formula & system & theory & remark & result \\
\hline
bare Si(100) in the p(2×2) buckled-dimer reconstruction & C atom (bonded to 3 H and C; one of 2 alike) of intact adsorbed acetone, coverage = 0.85/nm2 & HSE06 ΔSCF on r2SCAN+rVV10 geometries & not checked against measurements & core-level C 1s binding-energy shift (relative to C bonded to 3 H and C in gaseous acetone) -1.72 eV \\
gaseous SiF3(NHMe) & name: trifluoro(methylamino)silane & r2SCAN-D4//ωB97X-D3(BJ) & not checked against measurements & vertical ionisation energy (VIE) 10.01 eV; adiabatic ionisation potential (AIP) 9.36 eV \\